Ba2GeHfO6 (#123) / revTPSS / formation energy per atom -2.86 eV per atom
rock-salt NbC (Fm-3m) / PET-MAD-S 1.6 (machine-learned potential) / formation energy per atom -0.68 eV per atom [experiment: formation enthalpy = -33.6 kcal/mol (NaCl type, 298 K)]
indium(III) nitride (InN) / r²SCAN+D3(BJ) / formation energy per atom -0.14 eV per atom [experiment: formation enthalpy = -4.8 kcal/mol, or -0.104 eV/atom (298 K)]
Mg2Zn5Se2Te5 (R3m) / PBEsol / formation energy per atom -0.59 eV per atom
Ti2CoPd2Si4 (P-3m1) / LDA / formation energy per atom -0.52 eV per atom
Mg2TlY3 (#164) / r²SCAN+rVV10 (remark: doubtful: it includes the strain energy of another functional's geometry) / formation energy per atom -0.29 eV per atom
Ir3Ta (#139) / r²SCAN / formation energy per atom -0.66 eV per atom
Ta2Co3NiSi4 (P-4m2) / LDA (remark: doubtful) / formation energy per atom -0.59 eV per atom
BaCuGa2 (Cmcm) / PET-OMAD-S (machine-learned potential) / formation energy per atom -0.36 eV per atom
Co2NbTa (#11) / PBEsol / formation energy per atom -0.22 eV per atom
Ge3STe2 (#8) / LDA (remark: doubtful: it includes the strain energy of another functional's geometry) / formation energy per atom -0.13 eV per atom
AsB4NP2 (#6) / PET-OMAD-S (machine-learned potential) / formation energy per atom -0.24 eV per atom
Ag4Pt5 (#139) / PBEsol / formation energy per atom 0.03 eV per atom
CuFePdPt (#119) / MACE-MPA-0 (machine-learned potential) / formation energy per atom -0.19 eV per atom
NbWS4 (Cm) / LDA (remark: doubtful: it includes the strain energy of another functional's geometry) / formation energy per atom -1.13 eV per atom
As2B5Ga2Sb5 (#160) / r²SCAN / formation energy per atom 0.30 eV per atom
Ba6HgMg (#139) / HSE06 / formation energy per atom -0.15 eV per atom
AsCa (#194), NiAs-type input structure / r²SCAN+D3(BJ) (remark: doubtful: it includes the strain energy of another functional's geometry) / formation energy per atom -0.96 eV per atom
Mo12Al3Ir (Fm-3) / SevenNet-0 (machine-learned potential) / formation energy per atom -0.26 eV per atom
TaMo2Se6 (Cm) / revTPSS (remark: doubtful: it includes the strain energy of another functional's geometry) / formation energy per atom -0.74 eV per atom
GeHgPb2Te4 (#65) / LAK (remark: doubtful: it includes the strain energy of another functional's geometry) / formation energy per atom -0.10 eV per atom
HfS2Se4Ta2 (#156) / HSE06+D3(BJ) (remark: doubtful: it includes the strain energy of another functional's geometry) / formation energy per atom -1.13 eV per atom
Co2SSe2 (#166) / rev-vdW-DF2 / formation energy per atom -0.28 eV per atom
BeCdSnO4 (P-421m) / MACE-MPA-0 (machine-learned potential) / formation energy per atom -1.70 eV per atom